{"formula": "SrScSiH", "sg": "P-6m2", "xc": "DFT-HSE06", "volume [Å³/atom]": 20.8}